Crystal & Space group & Case & Functional & Remark & Result & measured \\
\hline
ordered GaSe$_{0.25}$S$_{0.75}$ & - & freestanding sheet, +1.6% uniaxial strain in its plane, at right angles to a shortest lattice vector & r2SCAN+D3(BJ) & doubtful & IP 6.39 eV & - \\
ordered AlP$_{0.5}$As$_{0.5}$ & Pm, #6 & +0.8% uniaxial strain along [010] & RPBE & - & theoretical E$_{gap}$ 1.42 eV & - \\
Si2CGe & R3m & -1% biaxial strain in the (0001) plane & PBE & - & mean atomic volume 15.2 A^3/atom & - \\
ordered Ge$_{0.75}$Sn$_{0.25}$ & P$\bar{4}$m2, #115 & - & r²SCAN & doubtful & DOS near E$_F$ (about ±0.2 eV) 0.027 states/eV per atom & - \\
ZrTi4N5 & Immm & +2% biaxial strain in the (001) plane & PBE & - & DOS near E$_F$ (about ±0.2 eV) 0.452 states/eV per atom; E(ε) − E(0) 12.90 meV atom⁻¹; average in-plane stress (σ$_{xx}$ + σ$_{yy}$)/2 (tensile > 0) 10.07 GPa & - \\
ZrSnSr$_2$O$_6$ & P4/mmm, #123 & at 12 GPa & CHGNet 0.3.0+D3(BJ) (machine-learned potential) & - & mean atomic volume 13.2 A^3/atom & - \\
wurtzite CdSe & P63mc & - & HSE06 & - & theoretical minimum vertical band gap 1.625 eV & band gap = 1.7 eV (300 K) \\
ordered CoGa$_{0.5}$Al$_{0.5}$ & P4/mmm, #123 & +1.6% biaxial strain in the (100) plane & PET-MAD-S 1.6 (machine-learned potential) & - & E(ε) − E(0) 5.494 meV atom⁻¹; average in-plane stress (σ$_{xx}$ + σ$_{yy}$)/2 (tensile > 0) 4.867 GPa & - \\
Cr$_7$W$_6$ & R$\bar{3}$m, #166 & +1.5% biaxial strain in the (0001) plane & PET-OMat-S (machine-learned potential) & - & E(ε) − E(0) 6.877 meV atom⁻¹; average in-plane stress (σ$_{xx}$ + σ$_{yy}$)/2 (tensile > 0) 5.242 GPa & - \\
VNa$_2$Si$_3$O$_9$ & R3, #146 & - & PBE+U & - & net magnetic moment μ 0.07 μ_B/atom & - \\
MoWS$_2$Se$_2$ & - & freestanding sheet, +1.6% biaxial strain in its plane & GFN1-xTB (tight binding) & - & E(ε) − E(0) 5.544 meV atom⁻¹; average in-plane stress (tensile positive) 1.732 N/m & - \\
AuAlTe2 & R3m & - & PET-OMat-S (machine-learned potential) & - & formation enthalpy -0.23 eV/atom & - \\